Calculated properties

When heavily As-doped 4H-SiC (P6_3mc) with 6.25% substitution on the C sublattice (3.0×10²¹ cm⁻³) (uncharged dopants in a regular array, each on a hexagonal site next to 4 silicon atoms, r2SCAN lattice as before doping, 3m symmetry at the dopant, SOC ignored) is calculated with TASK on r²SCAN geometries (remark: not checked against measurements; another form is close in energy, and other methods may prefer it; its carriers are neither clearly free nor bound; the conduction band edge is ill-defined), the shift on doping of the fourth-lowest level into which the conduction band edge splits is 0.332 eV and the spectral weight of the fourth-lowest level into which the conduction band edge splits is 14 %.
When 2H-MoS₂:Br (P63/mmc, 6.25% S-site substitution, [Br] = 2.3×10²¹ cm⁻³) (bulk layered host at its undoped r2SCAN+rVV10 lattice constants, regularly spaced neutral dopants, without spin-orbit effects) is calculated with HSE06 on r²SCAN+rVV10 geometries (remark: not checked against measurements; the conduction band edge is ill-defined), the shift on doping of the fourth-lowest level into which the conduction band edge splits (majority spin) is 0.105 eV, the spectral weight of the fourth-lowest level into which the conduction band edge splits (majority spin) is 16 %, the shift on doping of the fifth-lowest level into which the conduction band edge splits (majority spin) is 0.402 eV and the spectral weight of the fifth-lowest level into which the conduction band edge splits (majority spin) is 7.0 %.